an O vacancy near the interface of amorphous SiO2 on amorphous InGaZnO4 (model 2), 2.3 Å into the amorphous InGaZnO4 from interface 1, at a site bonded to 1 Ga + 1 In + 1 Zn; TASK (remark: one site in one model; shallow levels aren't counted; the defect moves or rebonds away from this site; a lower structure may be missing); q for E_VBM ≤ EF ≤ E_CBM in a-InGaZnO₄ 2 e